Crystal	Symmetry	Case	Functional	Remark	Result
Au2(Se2O5)(SeO3)2	C2/c	O vacancy, site 8f at 0.13 0.05 0.75	DD-RSH-CAM	further charges may be stable	(+1/+2) level relative to the valence band maximum 2.06 eV; (+1/+2) level's depth below the conduction band minimum 2.16 eV; (0/+1) level relative to the valence band maximum 2.51 eV; (0/+1) level's depth below the conduction band minimum 1.71 eV
W$_{0.65}$Zr$_{0.35}$S$_2$	R3m, #160	random alloy	r²SCAN+rVV10	-	volume per atom 19.5 Å^3/atom
SrW$_{0.1}$Mo$_{0.9}$O$_4$	I4$_1$/a, #88	random alloy	DFT-HSE06	-	theoretical band gap with SOC 5.26 eV; theoretical band gap bowing parameter 0.64 eV
(001) AgInMg$_2$Se$_4$ surface	Cm, #8	Mg-terminated, with Se beneath, from the bulk band edges	DFT-HSE06	-	E$_{vac}$ − E$_{CBM}$ 4.15 eV
beta-Si3N4	P63/m	B on Si's site, in the growth that favours it most	r²SCAN with HSE06 band edges	-	defect formation energy at mid-gap 1.25 eV
(100) AuFTe$_2$ surface	Cm, #8	Te-terminated, with Au beneath	r²SCAN+rVV10	-	workfunction 4.44 eV
chalcopyrite copper aluminum ditelluride	-	$\mathrm{F_{Te}}$ defect	DFT-HSE06	further charges may be stable	(-1/+1) level relative to the valence band maximum 1.13 eV; (-1/+1) level's depth below the conduction band minimum 1.13 eV; (-3/-1) level relative to the valence band maximum 2.08 eV; (-3/-1) level's depth below the conduction band minimum 0.18 eV
hexagonal cadmium sulphide	-	$\mathrm{Dy_{Cd}}$ defect	r²SCAN+rVV10 with HSE06 band edges	further charges may be stable; 4f levels left out	(0/+1) level relative to the valence band maximum 2.20 eV; (0/+1) level's depth below the conduction band minimum 0.03 eV
(10-11) beta-lanthanum scandium borate surface	R32, #155	O-terminated, with O and B beneath, from the bulk band edges	DFT-HSE06	-	E$_{vac}$ − E$_{CBM}$ 1.24 eV
AlPd$_2$	Pnma, #62	neutral $\mathrm{Va_{Pd}}$ defect, site 4c at 0.16 0.25 0.57, Pd-rich	DFT-r2SCAN	-	unrelaxed defect formation energy 1.90 eV; change in total magnetic moment 0.0 μB
CrNpSe4	P2/m	-	r²SCAN+rVV10	-	volume per atom 25.0 Å^3/atom
(021) Al$_2$PdY surface	Cmcm, #63	Y-terminated, with Al beneath	DFT-r2SCAN	-	specific surface energy 1.50 J/m2